Calculated properties

Calculations on orthorhombic Ni2HgP2O8 (No. 70) with PBE+U yield a maximum site-projected spin moment of 1.800 μ_B.
With r2SCAN+rVV10, we obtain for orthorhombic KLaTi2O6 (potassium lanthanum titanium oxide) (No. 38) (+3.6% shear deformation between [001] and [100]) (remark: doubtful) a hole eff. mass (directional harmonic avg.) of 1.276 m_0.
Calculations on trigonal ordered Ge0.625Sn0.375 (No. 156) (-1.2% uniaxial deformation along [0001]) with DFT-PBE (remark: doubtful) yield a strain energy per atom of 1.305 meV atom⁻¹.
Calculations on rhombohedral ZnInGaO4 (zinc indium gallium oxide) (No. 160) with DFT-PBEsol yield a crystallographic density Dx of 6.381 g cm⁻³, an average nearest-neighbor distance ⟨dNN⟩ of 1.983 angstrom, a unit-cell parameter a of 3.315 angstrom, a c-axis lattice parameter of 25.75 angstrom and a ⟨dNN⟩ (Zn site, 4-fold coordination) of 1.987 angstrom. Measurements on ZnInGaO4 (amorphous) find a density of 5.9 g/cm³ (film, X-ray reflectivity).
With RPBE, we obtain for monoclinic NbWSe4 (niobium tungsten selenide) (No. 8) (remark: doubtful: it includes the strain energy of another functional's geometry) an E_f of -0.60 eV atom⁻¹.
Calculations on K2PtC2 (P-3m1) (+3% uniaxial strain along [11-20]) with DFT-PBE yield a computed bandgap energy of 0.88 eV.
With DFT-r2SCAN, we obtain for orthorhombic HfSnSi2O8 (No. 44) (constrained to the SnGeSi2O8 lattice) an average nearest-neighbor distance ⟨dNN⟩ of 1.766 angstrom and a ⟨dNN⟩ (Hf site, 6-fold coordination) of 1.990 angstrom.
With DFT (LDA), we obtain for MgZnO2 (Cm) a mean atomic volume of 11.6 Å³/atom.